Simulation summary

| compound | case | functional | remark | optical dielectric constant normal to the c-axis | high-frequency dielectric constant parallel to the c axis |
|---|---|---|---|---|---|
| Sc-substituted wurtzite GaN (33.3% cation-site substitution) | (0001) film, +2% biaxial strain, one Ga32Sc16N48 SQS | DFT-PBEsol | the same calculation in r2SCAN+rVV10 missed its lab check | 6.35 | 6.58 |
| wurtzite Al0.75Sc0.25N with Ga on 8.33% of the cation sites | stress-free, one quasi-random Al32Sc12Ga4N48 cell | DFT (LDA) | the same calculation in r2SCAN+rVV10 missed its lab check | 5.24 | 5.49 |
| Sr-Zr co-doped wurtzite AlN with 12.5% Sr and 12.5% Zr on the cation sites | relaxed lattice parameters and positions (zero stress), one Al36Sr6Zr6N48 SQS, no configurational averaging | DFT-PBEsol | the same calculation in r2SCAN+rVV10 missed its lab check | 5.57 | 5.76 |
| w-GaN | (0001) film, εxx = εyy = +1% | DFT-PBEsol | the same calculation in r2SCAN+rVV10 missed its lab check | 5.95 | 6.05 |
| Ca-Si co-doped wurtzite AlN with 8.33% Ca and 8.33% Si on the cation sites | (0001) film, -3% biaxial strain, one Al40Ca4Si4N48 SQS | DFT (LDA) | the same calculation in r2SCAN+rVV10 missed its lab check | 4.61 | 4.88 |
| Zn-Ta co-doped wurtzite GaN with 33.3% Zn and 16.7% Ta on the cation sites | relaxed lattice parameters and positions (zero stress), one Ga24Zn16Ta8N48 SQS, no configurational averaging | r²SCAN+rVV10 | this method missed its lab check | 6.27 | 6.61 |
| Ca-Zr co-doped wurtzite AlN with 16.7% Ca and 16.7% Zr on the cation sites | relaxed lattice parameters and positions (zero stress), one Al32Ca8Zr8N48 SQS, no configurational averaging | DFT (LDA) | the same calculation in r2SCAN+rVV10 missed its lab check | 5.56 | 5.75 |
| Sr-substituted wurtzite ZnO (25% cation-site substitution) | relaxed lattice parameters and positions (zero stress), one Zn36Sr12O48 SQS, no configurational averaging | DFT-PBEsol | the same calculation in r2SCAN+rVV10 missed its lab check | 4.54 | 4.58 |
| w-ZnO with 8.33% Y and 4.17% compensating vacancies on the cation sublattice | relaxed lattice parameters and positions (zero stress), one Zn42Y4O48 SQS, no configurational averaging | DFT (r2SCAN) | the same calculation in r2SCAN+rVV10 missed its lab check | 4.18 | 4.24 |
| Mg-Hf co-doped wurtzite Al0.75Sc0.25N with 8.33% Mg and 8.33% Hf on the cation sites | relaxed lattice parameters and positions (zero stress), one Al28Sc12Hf4Mg4N48 SQS, no configurational averaging | r²SCAN+rVV10 | this method missed its lab check | 5.04 | 5.33 |
| wurtzite AlN with Ti on 2.08% of the cation sites and C on 2.08% of the anion sites | relaxed lattice parameters and positions (zero stress), one Al47TiCN47 SQS, no configurational averaging | DFT-PBEsol | the same calculation in r2SCAN+rVV10 missed its lab check | 4.66 | 4.98 |
| Zn-Zr co-doped wurtzite AlN with 8.33% Zn and 8.33% Zr on the cation sites | (0001) film, +2% biaxial strain, one Al40Zn4Zr4N48 SQS | DFT-PBEsol | the same calculation in r2SCAN+rVV10 missed its lab check | 5.17 | 5.49 |
| wurtzite Al0.67Sc0.33N with Gd on 12.5% of the cation sites | stress-free, one quasi-random Al26Sc16Gd6N48 cell | DFT (LDA) | the same calculation in r2SCAN+rVV10 missed its lab check | 5.87 | 6.13 |
| La-substituted wurtzite GaN (16.7% cation-site substitution) | (0001) film, +3% biaxial strain, one Ga40La8N48 SQS | r²SCAN+rVV10 | this method missed its lab check | 6.45 | 6.32 |
| Cd-substituted wurtzite ZnO (50% cation-site substitution) | relaxed lattice parameters and positions (zero stress), one Zn24Cd24O48 SQS, no configurational averaging | hybrid DFT (HSE06) | the same calculation in r2SCAN+rVV10 missed its lab check | 4.22 | 4.27 |
| wurtzite AlN with In on 16.7% of the cation sites, with the dopants filling whole columns along c | stress-free, Al40In8N48 cell | DFT (r2SCAN) | the same calculation in r2SCAN+rVV10 missed its lab check | 4.58 | 4.77 |